First-principles data

HSE06 ΔSCF on r2SCAN+rVV10 geometries predicts that a surface N atom (bonded to 2 Si, and to Zr of the adsorbate; 1.4 Å below the adsorbate-free surface's top heavy atom) beside the adsorbed product of the step N-H* + ZrCl4 → N-ZrCl3* + HCl on (0001)-oriented β-Si3N4 with surface concentrations of 6.0 × 10¹⁴ NH2/cm² and 6.0 × 10¹⁴ NH/cm² (adsorbed at a surface density of 0.67 × 10¹⁴ per cm²) (remark: its lab check passed, but had no case like this; the product may have lower forms) has a N 1s core-level binding energy (CLBE, from the surface's pre-adsorption vacuum level, aligned to one measured peak) of 399.95 eV and a binding energy offset of the nitrogen 1s photoemission peak from the substrate's own peak of -0.49 eV. r2SCAN on HSE06 geometries gives Cu_Al in α-alumina (R-3c) (charge 0, spin 1, about C3 symmetry, nucleus: Cu with 6 O at 1.93 to 2.00 Å, part of the defect and with the most spin) a spin density integrated over the atom's Voronoi cell of 1.017 electrons. ωB97M(2)//PBE0-D3(BJ) gives the gas-phase reaction Ir(EtCp)(chd) → Ir(EtCp) + chd (chd: 1,3-cyclohexadiene) (remark: not checked against measurements) a bond-breaking enthalpy at 298 K of 497.0 kJ/mol. r2SCAN+rVV10//rev-vdW-DF2 gives the reaction Ir(MeCp)* + H* → Ir* + MeCpH* on Ir(211) (MeCpH: 1-methylcyclopentadiene) (remark: this method puts whole depositions too far uphill) a ΔE of reaction with adsorbates at infinite separation of 0.38 eV. ωB97X-D3(BJ) predicts that gaseous MoO2(SiF2I)I (remark: a species has a lower, rearranged form) has a molecular dipole moment of 2.49 D. LAK on r2SCAN geometries predicts that a Zn atom (neighbours O at 1.85, 1.85 and 2.09 Å; H at 1.68 Å; nearest metal Ga at 3.10 Å; 1.68 Å from the defect) at interstitial H (charge 0; as H on metal; nearest metals Zn at 1.7 Å, Ga at 2.0 Å, Zn at 3.3 Å, Zn at 3.7 Å and In at 3.7 Å) in amorphous InGaZnO4 of low density (4.75 g/cm³) (remark: a learned potential made the glass; the structure isn't a minimum in HSE06; this form is never the stable one in HSE06) has a spin-up minus spin-down s-electron count in the atomic PAW sphere of -0.017 electrons, an atomic p spin population (PAW sphere) of 0.004 electrons and an atomic d spin population ρd within the PAW radius of 0.108 electrons. rev-vdW-DF2 predicts that cyclo[CCHCHCHCH] adsorbed on Al/Sc-terminated Al3Sc(111) precovered with 13.8 Al per nm² (A = 1.16 nm²) has a nearest surface Al distance from adsorbate C of 2.01 Å, a d_max(C-C) within the adsorbate of 1.44 Å and a d_C–H of the adsorbed species of 1.09 Å. rev-vdW-DF2 predicts that one Ge atom filling a single Si vacancy 2.5 Å beneath the Ni/Si-terminated (111) facet of NiSi (b < a < c setting) has a height of Ge relative to the top atomic plane of the clean surface of -2.43 Å, an off-centre displacement of the germanium atom of 0.04 Å, a nearest Ge–Ni separation of 2.30 Å, a nearest Ge–Si separation of 2.70 Å, an AIM atomic charge q_Ge of 0.25 e and a maximum host-atom displacement Δr_max of 0.12 Å. ωB97M-V//ωB97X-D3(BJ) gives the gas-phase reaction between RhH(CO)4 and SiH2 yielding the insertion product Rh(SiH3)(CO)4 (remark: this method missed its lab check on transition metals' reaction enthalpies) an enthalpy change of the reaction at 298 K of -263.0 kJ/mol, a molar Gibbs energy change on reaction at 100 °C and a pressure of 1 bar of -203.6 kJ/mol, a molar Gibbs energy change on reaction at 200 °C and a pressure of 1 bar of -187.0 kJ/mol, a molar Gibbs energy change on reaction at 300 °C and a pressure of 1 bar of -170.5 kJ/mol and a molar Gibbs energy change on reaction at 400 °C and a pressure of 1 bar of -154.0 kJ/mol. LDA on r2SCAN+rVV10 geometries gives a vacuum-separated HfO2 (110) slab containing 4 cation planes and constructed from the non-centrosymmetric orthorhombic structure (space group Pca2_1) (bulk P ∥ c, clean slab) (remark: not checked against measurements) a specific surface energy (mean of both faces) of 1.79 J/m2, an E − E(bulk monoclinic P21/c) of 1070.1 meV per cation, a parent-crystal ΔE vs. bulk monoclinic (P21/c) of 48.6 meV per cation and an absolute difference in E_vac between the top and bottom surfaces of 0.00 eV. r2SCAN+rVV10 gives the reaction Ge-H* + Hf(NMe2)4 → Ge-Hf(NMe2)3* + HNMe2 (Hf(NMe2)4 = tetrakis(dimethylamido)hafnium) on Si0.5Ge0.5(100)-(2×1), with one H on each dimer atom (1.22 nm² cell) (remark: this method missed its lab check on barriers; one random arrangement of the alloy) an activation energy from the adsorbed state of 0.30 eV and a ΔE‡ relative to the separated reactants of -0.39 eV. transition-state theory on r2SCAN on r2SCAN+rVV10 geometries gives one H2O molecule in borophosphosilicate glass with a 3:2:14 molar ratio of boron to phosphorus to silicon (model composition Si28B6P4O75) (remark: not checked against measurements; the glass is a bond-switching model; may hold only below about 10^2 Pa; uncertain by an order of magnitude or more; a real film may be far more permeable; in some cells a lower path may be missing) a log10 P (P in mol m⁻¹ s⁻¹ Pa⁻¹, dilute gas, 25 °C, median of 5 cells) of -20.3. PBEsol on HSE06 geometries predicts that F_O in bixbyite yttrium oxide (charge 0, spin 1/2, about C1 symmetry, nucleus: Y with 6 O at 2.24 to 2.37 Å, 3.72 Å from the atom with the most spin) (remark: hardly checked against measurements for such a metal; this charge is never the stable one; the orbital term is left out, and may be large; the isotropic part lacks core polarization) has an isotropic hyperfine constant a of yttrium-89 of -22.6 MHz and a ⁸⁹Y dipolar hyperfine coupling constant T (A∥ = A_iso + 2T) of -2.43 MHz. r2SCAN + Landauer transport gives the B20 CoSi(001) / 7 atomic planes of N-terminated rock-salt TaN(111) / B20 CoSi(001) junction (stack listed bottom to top, 5:12:5 surface unit cells, maximum strain 2.7%, twist between close-packed rows of successive crystals 7° then 7°) (remark: this method missed its lab check on sharp joins of pure metals; an idealized interface; a layer is distorted or partly rebuilt; may not be converged; sensitive to the cell, as the crystal has few channels; a lower structure may exist) a specific resistance of 154 fΩ m², a mean electron reflection probability of 91.4 % and a Landauer–Büttiker conductance per unit area of 0.005937 ×10¹⁵ S/m². BEEF-vdW on rescaled rev-vdW-DF2 geometries predicts that the sulfur atom adsorbed on the Si termination of CoSi2(111) (2.0 S atoms per nm², energetically preferred site) (remark: the same calculation in rev-vdW-DF2 missed its lab check on pure metals; the thin clean slab is slightly more stable with its upper planes slid) has a reaction energy for H2S(g) → S(ads) + H2(g) (negative if exothermic) of -1.00 eV. r2SCAN+rVV10 predicts that CF3COOH adsorbed on Si(100)-(2×1) with one OH and one H per dimer, all OH on the same side of the row (undissociated, 0.85 molecules/nm²) (remark: not checked against measurements; at best metastable, as a reacted form is lower in r2SCAN+rVV10) has an adsorption energy, negative when adsorption is favourable of -0.83 eV. r2SCAN+rVV10 gives t-phase HfO2 (space group P42/nmc) with 6.25 cation% La and 6.25 cation% Ta (on a (001) polar-phase template at 0% epitaxial strain, in its own energetically favored orientation, one Hf28La2Ta2O64 quasirandom configuration) (remark: the tetragonal cell is distorted, and is tetragonal only on average) an average Born effective charge of La of 4.26 e, an average Born effective charge of Hf of 5.22 e, an average Born effective charge of Ta of 6.18 e and an average Born effective charge of O of -2.61 e. RPBE gives SiH4/Ni(100), clean surface (coverage 1.04 per nm², reacted: split into SiH (on Ni) and 3 × H (on Ni), 3 Si-H bonds opened) a minimum Si-Ni distance between adsorbate Si and surface Ni of 2.22 Å. rev-vdW-DF2 on r2SCAN+rVV10 geometries gives one Sb atom on suspended single-layer 1T-HfSe2 with a closest-spaced pair of V_Se, one per face (remark: not checked against measurements; may not be converged; the empty opening is metastable; leaving the opening costs more) a ΔE‡ for passage through the sheet, relative to the landing site of 1.39 eV. ωB97M-V/SMD//B3LYP-D4 with no outer waters predicts that the aqueous [Cu(C3H2O4)2(H2O)]²⁻ ion (square pyramidal, doublet, ligand bound by 4 carboxyl O; ligand, in any protonation state: malonate) has an IAO charge on Cu of 1.39 e, a mean intrinsic atomic orbital charge per malonate ligand of -1.71 e, an aqua ligand charge (IAO) of 0.03 e, an IAO partial charge of the most positively charged hydrogen atom of 0.420 e and a Cu atomic spin density of 0.74. HSE06 (relaxed in HSE06) gives amorphous indium gallium zinc oxide (In:Ga:Zn = 5:1:3 in atomic ratio) with interstitial oxygen (site where the defect of charge 0 relaxes into a peroxide species, one O with Ga and In neighbors at 1.87 and 2.20 Å, its partner with Zn neighbors at 1.98 and 2.07 Å) (remark: a learned potential made the glass; not checked against measurements, and a related check on crystals missed; one site in one model) an Ec − ε(-/0) of 0.31 eV, an Ec − ε(2-/-) of 0.77 eV, an ε(2-/0) − Ev of 1.62 eV, an ε(-/0) − Ev of 1.85 eV and an ε(2-/-) − Ev of 1.39 eV. HSE06 on r2SCAN geometries predicts that an O atom (bonded to 3 In and 1 Ga; 3.42 Å from the defect) at an O vacancy (charge +2; the missing O was bonded to 2 In and 2 Zn; nearest metals Zn at 1.9 Å, In at 2.2 Å, In at 2.3 Å, Zn at 2.6 Å and Ga at 3.2 Å) in amorphous multicomponent oxide with In, Ga and Zn cations in a mole ratio of 5:1:6 (remark: such values missed their lab check; a learned potential made the glass; the sign means little, as η is near 1) has a ¹⁷O quadrupole coupling constant (C_Q) of -1.72 MHz. harmonic transition-state theory on optB88-vdW//rev-vdW-DF2 gives the reaction CF3C(O)O* → CF2C(O)O* + F* on Rh(211) (remark: the same calculation in rev-vdW-DF2 missed its lab check on barriers) a log10 of the rate constant of the forward reaction in s⁻¹ at 200 °C of 0.6, a log10 of the rate constant of the forward reaction in s⁻¹ at 300 °C of 2.8, a log10 of the rate constant of the forward reaction in s⁻¹ at 400 °C of 4.4 and a log10 of the reverse reaction rate per site in s⁻¹ at unit coverages and 300 °C of -0.3. CCSD(T)//ωB97X-D3(BJ) gives the gas-phase dissociative electron attachment e⁻ + InMe2(CF3) → InMe2⁻ + CF3 (remark: not checked against measurements) a reaction threshold energy from thermochemistry at 0 K of 1.53 eV.